Computed values

When Ta2Nb3TiC6 [P3m1] is calculated with MACE-MPA-0 (machine-learned potential), the energy of formation is -0.65 eV/atom.